First-principles data

- BaAgAuSe2 (Cmme): r²SCAN+rVV10 shifted to the HSE06 gap real part of the refractive index for E ∥ a at 589 nm 3.16, real part of the refractive index for E ∥ b at 589 nm 3.79, refractive index for 589 nm light polarised parallel to the c-axis 3.01
- CsK2InP2 (Ibam): r²SCAN+rVV10 shifted to the HSE06 gap real part of the refractive index for E ∥ a at 589 nm 2.92, real part of the refractive index for E ∥ b at 589 nm 2.83, refractive index for 589 nm light polarised parallel to the c-axis 3.01
- LiAcZr2N4 (Cmcm): r²SCAN shifted to the HSE06 gap real part of the refractive index for E ∥ a at 589 nm 3.62, real part of the refractive index for E ∥ b at 589 nm 3.14, refractive index for 589 nm light polarised parallel to the c-axis 3.02
- triclinic Ag2C2O6Tl (P-1): r²SCAN shifted to the HSE06 gap refractive index at 589 nm in a direction 12° from the a axis 0.99, refractive index at 589 nm at 22° to the c axis 1.35, refractive index at 589 nm for light polarized at 58° to b 1.89
- triclinic Cl6Na2TlV (P1): r²SCAN+U+rVV10 shifted to the HSE06 gap refractive index at 589 nm in a direction 40° from the a axis 1.85, refractive index at 589 nm at 22° to the c axis 1.88, refractive index at 589 nm in a direction 53° from the a axis 1.89
- monoclinic CNa2O7PV (P2_1): r²SCAN+U shifted to the HSE06 gap real part of the refractive index for E ∥ b at 589 nm 1.61, refractive index at 589 nm in a direction 24° from the a axis 1.61, refractive index at 589 nm at 22° to the c axis 1.69
- rhombohedral Bi2Ga12O27Sr6 (R3): r²SCAN shifted to the HSE06 gap ordinary refractive index at 589 nm 1.86, refractive index for 589 nm light polarised parallel to the c-axis 1.87
- orthorhombic CdCl3FRb2 (Immm): r²SCAN+rVV10 shifted to the HSE06 gap real part of the refractive index for E ∥ a at 589 nm 1.62, real part of the refractive index for E ∥ b at 589 nm 1.67, refractive index for 589 nm light polarised parallel to the c-axis 1.67
- monoclinic CuF5Rh (C2/c): r²SCAN+rVV10 shifted to the HSE06 gap real part of the refractive index for E ∥ b at 589 nm 1.64, refractive index at 589 nm in a direction 29° from the a axis 1.74, refractive index at 589 nm at 44° to the c axis 1.87
- Li3Sm2DyS6 (C2/m): r²SCAN shifted to the HSE06 gap refractive index n for 589 nm light polarised normal to (001) 2.38, real part of the refractive index for E ∥ b at 589 nm 2.51, real part of the refractive index for E ∥ a at 589 nm 2.51
- NaNb2PS10 (C2/c): r²SCAN+rVV10 shifted to the HSE06 gap real part of the refractive index for E ∥ a at 589 nm 2.49, real part of the refractive index for E ∥ b at 589 nm 2.62, refractive index for 589 nm light polarised parallel to the c-axis 2.89
- monoclinic C18H14F4I2N4 (C2/m): r²SCAN+rVV10 shifted to the HSE06 gap refractive index at 589 nm at 36° to the c axis 1.58, refractive index at 589 nm in a direction 25° from the a axis 1.96, real part of the refractive index for E ∥ b at 589 nm 2.09
- monoclinic O7P2Pb (P2_1): r²SCAN shifted to the HSE06 gap refractive index at 589 nm at 3° to the c axis 1.72, real part of the refractive index for E ∥ b at 589 nm 1.78, refractive index n for 589 nm light polarised nearly normal to the b–c plane 1.80
- triclinic MnN8Na4Np3 (P-1): r²SCAN shifted to the HSE06 gap refractive index at 589 nm at 55° to the c axis 1.16, refractive index at 589 nm nearly normal to the ac plane 2.29, refractive index at 589 nm in a direction 30° from the a axis 3.36
- monoclinic GeMgO5Sn (C2/c): r²SCAN shifted to the HSE06 gap refractive index n for 589 nm light polarised nearly normal to the b–c plane 1.83, refractive index at 589 nm at 8° to the c axis 1.84, real part of the refractive index for E ∥ b at 589 nm 1.84
- CaLa2ThN4 (I4/mmm): r²SCAN shifted to the HSE06 gap ordinary refractive index at 589 nm 3.12, refractive index for 589 nm light polarised parallel to the c-axis 3.06